Calculated properties

TiNaCs2Cl6 (Fm-3m, No. 225), at a pressure of 3 GPa / DFT (PBEsol) / volume 24.7 Å³/atom
Al3GaTi2 (R-3m, No. 166), cell parameters taken from Hf2GaAl3 / r2SCAN meta-GGA / elastic constant C44 80.58 GPa / Poisson's ratio (Hill average) 0.144 / longitudinal speed of sound in a polycrystal 6.936 km/s / transverse speed of sound in a polycrystal 4.472 km/s / elastic Debye temperature 569.7 K